Computed values

[rVV10] Pt3TeSe5 (R3), atomically thin sheet, 2 layers: energy of cleavage = 0.58 J/m²
[r2SCAN+D3(BJ)] AsS2 (C2), atomically thin sheet, 1 layer: energy of cleavage = 0.29 J/m²